* O vacancy decorated with 2 H atoms in the interfacial region of amorphous Al2O3 on monolayer WSe2, at a depth of 1.7 Å in amorphous Al2O3 from interface 1: TASK (remark: one site in one model; shallow levels aren't counted; includes a wider rearrangement of the stack) equilibrium charge state at EF = E_VBM of monolayer WSe2 2 e, energetically most favourable defect charge with the Fermi level at the CB edge of a single WSe2 layer 0.00 e
* W substituting for Hf near the interface of amorphous HfO2 on single-layer WSe2, within a-HfO2, 3.4 Å beyond interface 1, first shell of 6 O: TASK (remark: one site in one model; shallow levels aren't counted) equilibrium charge state at EF = E_VBM of monolayer WSe2 2 e, energetically most favourable defect charge with the Fermi level at the CB edge of a single WSe2 layer 0.00 e